Computed values

When an Ag-on-Mg substitution (Ag(Mg)) (site 2 of 3) in hexagonal Mg7Li (P-6m2) (substitution level 1/21) is calculated with DFT-PBEsol, the energy of substitution is -0.34 eV.
When a Sn-on-Al substitution (Sn(Al)) (next to 1 Bi and 3 Sb) in orthorhombic Al3GaSb3Bi (Pmm2) (substitution level 1/12) is calculated with DFT-PBEsol (remark: doubtful), the energy of substitution is 0.56 eV.
We ran DFT-r2SCAN on a Bi-on-Ge substitution (Bi(Ge)) in orthorhombic ordered Ge0.5Si0.5O2 (C2221) (substitution level 1/4) (remark: doubtful: it includes the strain energy of another functional's geometry) and found that its energy of substitution is 3.70 eV.
We ran PET-OMat-S (machine-learned potential) on a Ni-on-Co substitution (Ni(Co)) (6-fold site) in cubic nonacobalt octasulfide (Co9S8) (Fm-3m) (substitution level 1/18) and found that its energy of substitution is 0.19 eV.
We ran DFT-PBE on a N-on-O substitution (N(O)) (next to 1 Hf and 2 Sn) in orthorhombic HfSnO4 (Cmmm) (substitution level 1/16) (remark: doubtful: it includes the strain energy of another functional's geometry) and found that its energy of substitution is 4.51 eV.
We ran DFT-PBEsol on Br substituting for Se in Zr2As3Se (P4mm) (1 in 4) and found that its energy of substitution is 0.82 eV.
We ran r2SCAN+D3(BJ) on a Bi-on-Sn substitution (Bi(Sn)) in cubic ordered Sn0.25Si0.75C (P-43m) (substitution level 1/8) (remark: doubtful) and found that its energy of substitution is 3.16 eV.
When Cl substituting for S in a sheet of WSSe (1 in 12) is calculated with DFT-r2SCAN (remark: doubtful: it includes the strain energy of another functional's geometry), the energy of substitution is 1.74 eV.